Calculated properties

r2SCAN-D4/SMD//B3LYP-D4 gives the wet-etch step in which aqueous OH⁻ breaks the Si-O bond of the SiO2 cluster model Si(OH)3-OSiH3 (3 extra explicit H2O, [etchant] = 1 M, associative pathway) (remark: this method missed its lab check) a G_rel of the reactant complex (RC) at 25 °C, with the infinitely separated reactants set to zero of -23.8 kJ mol⁻¹, a first transition-state free energy with respect to infinitely separated reactants (silicon–oxygen bond formation and hydrogen transfer, 25 °C) of 34.0 kJ mol⁻¹, a ΔG(separated reactants → intermediate adduct) at 25 °C of 6.5 kJ mol⁻¹, a Gibbs free energy of TS2 (Si–O bond cleavage) relative to the separated reactants at 25 °C of 26.5 kJ mol⁻¹ and a G_rel of the product complex (25 °C, reference: infinitely separated reactants) of -24.8 kJ mol⁻¹.